DFT results

We ran RPBE on rescaled r2SCAN geometries on (001) cleavage through a layer of substitutional Mn on Mo sites in molybdenum disilicide [#139] (C11b, Mn areal density 2.44 atoms/nm², i.e. 1 per 4 primitive cells of the cleavage plane, no net charge, cleavage between layers separated by 1.33 Å, symmetric Si termination) (remark: not checked against measurements; may be of another magnetic state) and found that its change in the rigid work of separation per Mn atom (from the pure crystal's) is -0.40 eV, its peak traction (in rigid separation, estimated at r2SCAN's peak opening) is 31.2 GPa and its relative change in the peak traction (from the pure crystal's, estimated at r2SCAN's peak opening) is -3.0 %.